DFT results

Crystal	Space group	System	Theory	Remark	Result
rutile TiO$_{2}$	P4$_{2}$/mnm	titanium-site silver, M$_{tot}$ = 0 μ_B at q = +1, M$_{tot}$ = 1 μ_B at q = 0	DD-r2SCAN	the same atoms are lower as another defect; depends on the cell's size; such values missed their lab check	relaxation energy (charge +1, from the geometry of charge 0) 0.77 eV; Huang Rhys factor (charge +1, from the geometry of charge 0) 15; effective phonon energy (charge +1, along the +1/0 configuration coordinate) 43 meV; relaxation energy (charge 0, from the geometry of charge +1) 0.87 eV; Huang Rhys factor (charge 0, from the geometry of charge +1) 16; effective phonon energy (charge 0, along the +1/0 configuration coordinate) 46 meV
monoclinic ZrO$_{2}$	-	zirconium-site rhenium, M$_{tot}$ = 0 μ_B at q = +3, M$_{tot}$ = 1 μ_B at q = +2	DD-r2SCAN	such values missed their lab check	relaxation energy (charge +3, from the geometry of charge +2) 0.89 eV; Huang Rhys factor (charge +3, from the geometry of charge +2) 17; effective phonon energy (charge +3, along the +3/+2 configuration coordinate) 44 meV; relaxation energy (charge +2, from the geometry of charge +3) 0.96 eV; Huang Rhys factor (charge +2, from the geometry of charge +3) 19; effective phonon energy (charge +2, along the +3/+2 configuration coordinate) 44 meV
InGaZnO$_{4}$	P2/m	gallium-site technetium, ordered cation arrangement, net magnetization 3 μB (q = +1), 4 μB (q = 0)	r²SCAN	one charge would lose its carrier to a band; such values missed their lab check	relaxation energy (charge +1, from the geometry of charge 0) 1.20 eV; Huang Rhys factor (charge +1, from the geometry of charge 0) 31; effective phonon energy (charge +1, along the +1/0 configuration coordinate) 35 meV; effective phonon energy (charge 0, along the +1/0 configuration coordinate) 29 meV; emission width at 0 K (hole capture at charge 0) 0.48 eV
GaN	-	antisite nitrogen on the gallium sublattice, M$_{tot}$ = 1 μ_B at q = +3, M$_{tot}$ = 0 μ_B at q = +2	HSE	such values missed their lab check	relaxation energy (charge +3, from the geometry of charge +2) 0.67 eV; Huang Rhys factor (charge +3, from the geometry of charge +2) 17; effective phonon energy (charge +3, along the +3/+2 configuration coordinate) 35 meV; relaxation energy (charge +2, from the geometry of charge +3) 0.71 eV; Huang Rhys factor (charge +2, from the geometry of charge +3) 17; effective phonon energy (charge +2, along the +3/+2 configuration coordinate) 36 meV
beta-Si3N4	P63/m	B on Si's site next to interstitial H, net spin 1 μB at charge -1 and 0 μB at charge -2, in a metastable form at charge -1	HISS	it has rearranged away from the named sites; one charge is never the lowest (negative U); the pair isn't bound at some charges; such values missed their lab check	relaxation energy (charge -1, from the geometry of charge -2) 0.98 eV; Huang Rhys factor (charge -1, from the geometry of charge -2) 11; effective phonon energy (charge -1, along the -1/-2 configuration coordinate) 78 meV; relaxation energy (charge -2, from the geometry of charge -1) 1.04 eV; Huang Rhys factor (charge -2, from the geometry of charge -1) 11; effective phonon energy (charge -2, along the -1/-2 configuration coordinate) 87 meV
4H-SiC	P6$_{3}$mc	vacant silicon site complexed with a vacant silicon site, on two quasi-cubic Si lattice sites, total spin moment 3 μB in the -1 charge state and 4 μB in the -2 charge state	HISS	the same atoms are lower as another defect; the spin is unsure; the pair isn't bound at some charges; from an extrapolated curve; such values missed their lab check	relaxation energy (charge -2, from the geometry of charge -1) 0.97 eV
ZnO	-	vacant zinc site, M$_{tot}$ = 2 μ_B at q = 0, M$_{tot}$ = 1 μ_B at q = -1	DD-r2SCAN	such values missed their lab check	relaxation energy (charge 0, from the geometry of charge -1) 0.73 eV; Huang Rhys factor (charge 0, from the geometry of charge -1) 23; effective phonon energy (charge 0, along the 0/-1 configuration coordinate) 26 meV; relaxation energy (charge -1, from the geometry of charge 0) 0.96 eV; Huang Rhys factor (charge -1, from the geometry of charge 0) 26; effective phonon energy (charge -1, along the 0/-1 configuration coordinate) 32 meV
GaAs	-	gallium-site titanium, M$_{tot}$ = 1 μ_B at q = 0, M$_{tot}$ = 2 μ_B at q = -1	r²SCAN	one charge would lose its carrier to a band; such values missed their lab check	relaxation energy (charge 0, from the geometry of charge -1) 0.07 eV; Huang Rhys factor (charge 0, from the geometry of charge -1) 3.4; effective phonon energy (charge 0, along the 0/-1 configuration coordinate) 18 meV; relaxation energy (charge -1, from the geometry of charge 0) 0.07 eV; Huang Rhys factor (charge -1, from the geometry of charge 0) 3.4; effective phonon energy (charge -1, along the 0/-1 configuration coordinate) 19 meV
hexagonal La$_{2}$O$_{3}$	-	lanthanum-site manganese, M$_{tot}$ = 2 μ_B at q = +2, M$_{tot}$ = 3 μ_B at q = +1	HISS	one charge is never the lowest (negative U); such values missed their lab check	relaxation energy (charge +2, from the geometry of charge +1) 1.52 eV; Huang Rhys factor (charge +2, from the geometry of charge +1) 39; effective phonon energy (charge +2, along the +2/+1 configuration coordinate) 35 meV; relaxation energy (charge +1, from the geometry of charge +2) 1.69 eV; Huang Rhys factor (charge +1, from the geometry of charge +2) 45; effective phonon energy (charge +1, along the +2/+1 configuration coordinate) 34 meV
β-Ga2O3	C2/m	C on O's site, on the O site with 3 Ga neighbours at a mean 1.87 Å, net spin 1 μB at charge +1 and 0 μB at charge 0	r²SCAN	one charge is never the lowest (negative U); such values missed their lab check	relaxation energy (charge +1, from the geometry of charge 0) 1.07 eV; Huang Rhys factor (charge +1, from the geometry of charge 0) 25; effective phonon energy (charge +1, along the +1/0 configuration coordinate) 37 meV; relaxation energy (charge 0, from the geometry of charge +1) 1.36 eV; Huang Rhys factor (charge 0, from the geometry of charge +1) 28; effective phonon energy (charge 0, along the +1/0 configuration coordinate) 43 meV
C	Fd$\bar{3}$m	substitutional molybdenum, M$_{tot}$ = 2 μ_B at q = 0, M$_{tot}$ = 1 μ_B at q = -1	HISS	such values missed their lab check	relaxation energy (charge 0, from the geometry of charge -1) 0.03 eV; Huang Rhys factor (charge 0, from the geometry of charge -1) 0.32; effective phonon energy (charge 0, along the 0/-1 configuration coordinate) 84 meV; relaxation energy (charge -1, from the geometry of charge 0) 0.03 eV; Huang Rhys factor (charge -1, from the geometry of charge 0) 0.32; effective phonon energy (charge -1, along the 0/-1 configuration coordinate) 85 meV
monoclinic HfO$_{2}$	-	oxygen-site tellurium, O site surrounded by 4 Hf atoms averaging 2.20 Å away, m$_{tot}$(q = +6) = 0 μB, m$_{tot}$(q = +5) = 1 μB	r²SCAN	it has rearranged away from the named sites; one charge is never the lowest (negative U); an unsure charge correction; such values missed their lab check	relaxation energy (charge +6, from the geometry of charge +5) 1.29 eV; relaxation energy (charge +5, from the geometry of charge +6) 2.24 eV
alpha-quartz SiO2	P3221	Ga on Si's site, net spin 1 μB at charge 0 and 0 μB at charge -1	r²SCAN	from an extrapolated curve; such values missed their lab check	relaxation energy (charge 0, from the geometry of charge -1) 0.53 eV; Huang Rhys factor (charge 0, from the geometry of charge -1) 8.1
diamond-cubic Ge	Fd-3m	Sb on Ge's site next to a vacancy of Ge, net spin 2 μB at charge -1 and 1 μB at charge -2	HSE	the spin is unsure; depends on the cell's size; such values missed their lab check	relaxation energy (charge -1, from the geometry of charge -2) 0.05 eV; Huang Rhys factor (charge -1, from the geometry of charge -2) 4.9; effective phonon energy (charge -1, along the -1/-2 configuration coordinate) 11 meV; relaxation energy (charge -2, from the geometry of charge -1) 0.07 eV; Huang Rhys factor (charge -2, from the geometry of charge -1) 5.6; effective phonon energy (charge -2, along the -1/-2 configuration coordinate) 12 meV
α-Al$_{2}$O$_{3}$	R$\bar{3}$c	hydrogen interstitial, M$_{tot}$ = 1 μ_B at q = 0, M$_{tot}$ = 0 μ_B at q = -1	DD-r2SCAN	one charge is never the lowest (negative U); such values missed their lab check	relaxation energy (charge 0, from the geometry of charge -1) 2.72 eV; Huang Rhys factor (charge 0, from the geometry of charge -1) 47; effective phonon energy (charge 0, along the 0/-1 configuration coordinate) 54 meV; relaxation energy (charge -1, from the geometry of charge 0) 2.61 eV; Huang Rhys factor (charge -1, from the geometry of charge 0) 44; effective phonon energy (charge -1, along the 0/-1 configuration coordinate) 55 meV
MgO	-	oxygen-site phosphorus, M$_{tot}$ = 2 μ_B at q = +1, M$_{tot}$ = 1 μ_B at q = 0	HSE	such values missed their lab check	relaxation energy (charge +1, from the geometry of charge 0) 1.03 eV; Huang Rhys factor (charge +1, from the geometry of charge 0) 17; effective phonon energy (charge +1, along the +1/0 configuration coordinate) 49 meV; relaxation energy (charge 0, from the geometry of charge +1) 1.08 eV; Huang Rhys factor (charge 0, from the geometry of charge +1) 18; effective phonon energy (charge 0, along the +1/0 configuration coordinate) 50 meV
diamond cubic Si	Fd-3m	interstitial C next to interstitial H, net spin 0 μB at charge +1 and 1 μB at charge 0	HSE	such values missed their lab check	relaxation energy (charge +1, from the geometry of charge 0) 0.19 eV; Huang Rhys factor (charge +1, from the geometry of charge 0) 9.3; effective phonon energy (charge +1, along the +1/0 configuration coordinate) 21 meV; relaxation energy (charge 0, from the geometry of charge +1) 0.09 eV; Huang Rhys factor (charge 0, from the geometry of charge +1) 4.5; effective phonon energy (charge 0, along the +1/0 configuration coordinate) 20 meV
zinc-blende SiGe	F$\bar{4}$3m	silicon-site gallium complexed with a vacant silicon site, alloy with ordered site occupancy, spin-only moment 1 μ_B at charge state 0, 0 μ_B at charge state -1	HISS	the same atoms are lower as another defect; the spin is unsure; may be a broken-symmetry spin state; such values missed their lab check	relaxation energy (charge 0, from the geometry of charge -1) 0.17 eV; relaxation energy (charge -1, from the geometry of charge 0) 0.26 eV
AlN	-	nitrogen-site germanium, M$_{tot}$ = 3 μ_B at q = +2, M$_{tot}$ = 2 μ_B at q = +1	DD-r2SCAN	such values missed their lab check	relaxation energy (charge +2, from the geometry of charge +1) 0.76 eV; Huang Rhys factor (charge +2, from the geometry of charge +1) 16; effective phonon energy (charge +2, along the +2/+1 configuration coordinate) 39 meV; relaxation energy (charge +1, from the geometry of charge +2) 0.80 eV; Huang Rhys factor (charge +1, from the geometry of charge +2) 17; effective phonon energy (charge +1, along the +2/+1 configuration coordinate) 40 meV
zircon-type HfSiO$_{4}$	-	vacant silicon site, M$_{tot}$ = 2 μ_B at q = 0, M$_{tot}$ = 1 μ_B at q = -1	DD-r2SCAN	the same atoms are lower as another defect; such values missed their lab check	relaxation energy (charge 0, from the geometry of charge -1) 1.45 eV; Huang Rhys factor (charge 0, from the geometry of charge -1) 42; effective phonon energy (charge 0, along the 0/-1 configuration coordinate) 30 meV; relaxation energy (charge -1, from the geometry of charge 0) 1.71 eV; Huang Rhys factor (charge -1, from the geometry of charge 0) 43; effective phonon energy (charge -1, along the 0/-1 configuration coordinate) 36 meV